At the DFT (LDA) level, Co at the Σ11 (113)[1-10] symmetric tilt grain boundary in fcc Cu (substituting for Cu, 1.18 solute atoms per nm²) (remark: the solute's site lies off the boundary plane) shows a cobalt solute magnetic moment of 1.08 μB.
According to DFT (LDA), the hcp Ru (11$\bar{2}$4)[1$\bar{1}$00] symmetrical tilt grain boundary containing Co (substituting for Ru, 3.1 solute atoms per nm²) (remark: the functionals differ on the solute's moment) has a cobalt solute magnetic moment of 0.00 μB.